First-principles data

Crystal; Space group; System; Theory; Remark; Result
CH₃CH(CH₂)CH₃ group transfer from adsorbed Al(CH₃CH(CH₂)CH₃)F₂ to the Al-terminated RuAl(100) surface leaving adsorbed AlF₂; -; -; rev-vdW-DF2; -; "aluminum-carbon distance in the activated complex (bond being broken) 3.43 Å; transition-state imaginary-mode wavenumber with immobile slab atoms, sign dropped 57 cm^-1; net charge on the adsorbate at the saddle point (Bader partitioning) -1.85 e; zero-point energy contribution to the forward activation barrier -0.07 eV"
Na₂Tl; C222₁; relaxed using the r2SCAN functional, a the shortest axis and b the longest; r2SCAN+SOC; its Fermi surface is small, so slight doping could change this greatly; "specific Sharvin conductance, (001) plane 0.0448 ×10¹⁵ S/m²; specific Sharvin conductance, (100) plane 0.0573 ×10¹⁵ S/m²; specific Sharvin conductance, (010) plane 0.0442 ×10¹⁵ S/m²; specific Sharvin conductance, (110) plane 0.0539 ×10¹⁵ S/m²; specific Sharvin conductance, (101) plane 0.0541 ×10¹⁵ S/m²; specific Sharvin conductance, (011) plane 0.0468 ×10¹⁵ S/m²"
cubic yttrium oxide; Ia3̄; nitrogen interstitial; r2SCAN with HSE06 band edges; "a lower state may be missing; such peaks were too low in GaN"; free-to-bound emission peak (radiative hole capture, initial q = -1) 1.66 eV
gaseous TiMe2; -; name: dimethyltitanium; ωB97M-V//ωB97X-D3(BJ); the singlet is spin-contaminated, so the true gap is probably about twice this; ΔE(triplet → singlet) excluding zero-point energy 0.32 eV
a-InZnO (In:Zn = 2:1); -; "O atom (bonded to 1 In and 3 Zn; 2.45 Å from the defect) at an O vacancy holding two H (charge +2; as one H on metal and a hydroxyl; the missing O was bonded to 2 In and 2 Zn; nearest metals In at 2.0 Å, Zn at 2.1 Å, In at 2.7 Å, Zn at 3.3 Å and Zn at 3.4 Å)"; DFT (r2SCAN); "such values missed their lab check; a learned potential made the glass"; "NQCC C_Q for ¹⁷O -2.21 MHz; quadrupolar asymmetry parameter η_Q 0.88"
tetragonal (P42/nmc) phase of Hf₀.₅Zr₀.₅O₂ doped with Pb on 9.38% of cation sites, with 4.69% of the O sites vacant for charge compensation; -; zero pressure, one Zr₁₅Hf₁₄Pb₃O₆₁ SQS; r2SCAN+rVV10; the tetragonal cell is distorted, and is tetragonal only on average; "density ρ 8.297 g/cm3; effective polar phonon wavenumber 265 cm^-1"
bare (110) face of molybdenum; -; MoO2Cl2 adsorbed, slab cell with a surface area of 1.12 nm²; RPBE//r2SCAN+rVV10; "not checked against measurements; a structure isn't fully relaxed; the adsorbed molecule has a nearly broken bond"; adsorption energy for molecular (undissociated) adsorption, negative if favourable -2.46 eV
pentatungsten trisilicide; I4/mcm; randomly located silicon vacancy defects (V_Si), Si-site fraction 17%, overall site fraction 6.2/100; DFT-PBEsol; -; "density ρ 14.9 g/cm3; volume change relative to the perfect crystal with the same number of lattice sites (uncertainty at least 0.5 percentage points) -2.6 %"
adsorbate-free Ru (0001) facet; -; C atom (bonded to O, and to Ru of the surface) of intact adsorbed CO, coverage 0.99 × 10¹⁴ cm⁻²; RPBE ΔSCF on r2SCAN+rVV10 geometries; not checked against measurements; ΔBE(C 1s) vs. C bonded to O in CO(g) (adsorbate-free surface work function Φ added) -5.81 eV
gas-phase ion-pair formation e⁻ + SiCl3(NHtBu) → SiCl3⁻ + NHtBu⁺ (rearranged) + e⁻; -; -; r2SCAN-D4//ωB97X-D3(BJ); not checked against measurements; thermodynamic threshold energy at 0 K 6.47 eV
melt-quenched amorphous InGaZnO₄ (quench rate 270 K/ps); -; H on metal at an O vacancy holding two H (charge +2); HSE06 on r2SCAN geometries; "such values missed their lab check, which had only other elements; a learned potential made the glass; some sites include a lasting rearrangement of the glass"; "²H quadrupole coupling e²qQ/h (C_Q), average magnitude over 8 sites 0.073 MHz; smallest ²H NMR quadrupolar coupling magnitude C_Q in a set of 8 sites 0.054 MHz; maximum magnitude of the ²H quadrupolar coupling constant C_Q over 8 sites 0.088 MHz; spread (1 s.d.) in the absolute value of the nuclear quadrupole coupling constant C_Q of ²H among 8 sites 0.011 MHz"
monoclinic hafnium oxide; P2₁/c; substitutional copper on the hafnium site, M_tot = 1 μ_B at q = -2, M_tot = 0 μ_B at q = -3; DFT (r2SCAN); "the host also self-traps holes; such values missed their lab check"; emission linewidth at 0 K for hole capture by the -3 charge state 0.50 eV